DFT results

Compound  Symmetry  Theory  Shortest distance from Si to another atom [Å]
monoclinic ordered Si0.5Ge0.5  C2/m  r2SCAN  2.367